La$_{3}$Mo$_{2}$O$_{10}$ (space group P1, No. 1) / r2SCAN+U and HSE06 / maximum longitudinal piezoelectric stress coefficient: 1.08 C m⁻² / longitudinal d$_{max}$: 8.7 pC/N / max. shear d coefficient: 14.7 pC/N / magnitude of the piezoelectric charge constant under hydrostatic pressure: 5.6 pC/N / longitudinal g$_{max}$: 31.5 mV m/N / (k_t²)_max: 2.8 %